DFT results

trigonal TiCr3Al2C2 (P3m1), -1.2% [11-20] uniaxial strain by DFT (PBEsol) => DOS within ~0.2 eV of E_F 0.593 states/eV per atom, E(ε) − E(0) 1.751 meV/atom, tension-positive uniaxial stress -4.034 GPa